First-principles data

At the r²SCAN level, the H-decorated V_O near the interface between amorphous SiO2 and the (-201) face of β-Ga2O3 (1.0 Å into the β-Ga2O3 from interface 1) (remark: one site in one model; a metastable level in HSE06; the passivant doesn't stay bonded at the defect; the defect moves or rebonds away from this site; a nearby site is lower; a lower state of another sort isn't counted; includes a wider rearrangement of the stack; its depth differs with its charge; the same calculation in HSE06 missed its lab check) shows a transition level above valence band of β-Ga2O3 (+3/+2) of 1.77 eV.
At the HSE06 level, V_O with NH added near the interface between amorphous Al2O3 and β-Ga2O3(-201) (1.1 Å into the amorphous Al2O3 from interface 1) (remark: one site in one model; a metastable level; the passivant doesn't stay bonded at the defect; this method missed its lab check) shows a transition level above valence band of β-Ga2O3 (+1/0) of 1.45 eV.